DFT results

compound  symmetry  method  energy of formation [eV/atom]
SrBi2Ta2O9 (strontium bismuth tantalate)  I4/mmm  r2SCAN  -2.58